tetragonal dilithium oxide (Li$_{2}$O) [No. 136] (+2% equibiaxial strain in (001)) was studied in rigid-ion Morse (force field), where its E(ε) − E(0) equals 2.670 meV atom⁻¹ and its avg. in-plane stress (+ = tension) equals 2.130 GPa.
tetragonal silver zinc phosphate (AgZnPO$_{4}$) [No. 82] (-0.8% equibiaxial strain in (001)) was studied in HSE06, where its calculated direct gap E$_{g}$,dir equals 4.348 eV, its E(ε) − E(0) equals 0.361 meV atom⁻¹ and its avg. in-plane stress (+ = tension) equals -0.496 GPa.
Within PET-OMat-S (machine-learned potential), Ti4WC4 [I4/m] is found to have a Hill shear modulus of 149.5 GPa, a Hill Young's modulus E$_{H}$ of 367.7 GPa, a C11 of 450.6 GPa, a C12 of 112.8 GPa, a C13 of 121.0 GPa and a C33 of 427.4 GPa.
Within r²SCAN, monoclinic Ir$_{7}$NiTa$_{4}$ [No. 12] is found to have a density of 19.66 g/cc, an average nearest-neighbor distance of 2.690 Å, a lattice parameter a of 7.870 Å, a lattice parameter b of 7.610 Å, a c lattice constant of 6.316 Å and a β (conventional cell) of 108.1 degrees.
monoclinic SnAg$_{4}$In [No. 12] was studied in PET-OMat-S (machine-learned potential), where its min. optical phonon freq. at Γ (imag. as negative) equals 54.48 cm-1.
Within MACE-MPA-0 (machine-learned potential), tetragonal InSbTe$_{2}$ [No. 123] is found to have a bulk elastic modulus of 35 GPa.
Within HSE06, SrPb3Ga4O10 [P1] is found to have a calculated E$_{gap}$ of 2.64 eV.
Within HSE06, trigonal barium hydride nitride (Ba$_{2}$NH) [No. 164] is found to have a min. optical phonon freq. at Γ (imag. as negative) of 75.35 cm-1.
LaNb2Ru3 [P4/mmm] (+2.4% biaxial strain in the (100) plane, other dimensions held) was studied in PBEsol, where its average DOS within approximately ±0.2 eV of the Fermi level equals 0.701 states/eV per atom, its E(ε) − E(0) equals 23.93 meV atom⁻¹ and its avg. in-plane stress (+ = tension) equals 8.595 GPa.
tetragonal GaZrSc [No. 107] was studied in HSE12, where its min. optical phonon freq. at Γ (imag. as negative) equals 154.1 cm-1.
Ta2Se3 [P21/m] (-2.4% biaxial strain in the (100) plane) was studied in HSE12s+SOC, where its average DOS within approximately ±0.2 eV of the Fermi level equals 0.271 states/eV per atom.
Within PBEsol, monoclinic Pt$_{2}$Sc$_{2}$LaMg [No. 12] is found to have an atomic volume of 21.2 Å^3/atom.
tetragonal Ga$_{3}$AgAs$_{2}$Te$_{2}$ [No. 115] was studied in HISS, where its calculated direct gap E$_{g}$,dir equals 1.116 eV and its directional harmonic mean hole mass ⟨1/m$_{h}$*⟩⁻¹ equals 0.211 mₑ.
Within optB88-vdW, NbTa5C6 [P-3m1] is found to have an average DOS within approximately ±0.4 eV of the Fermi level of 0.328 states/eV per atom.
Within HSE06, Cs2CaH2F2 [I4/mmm] is found to have a min. optical phonon freq. at Γ (imag. as negative) of 50.00 cm-1.
MgIn2S4 [P-42m] was studied in GW (G₀W₀@PBE), where its calculated E$_{gap}$ equals 2.94 eV.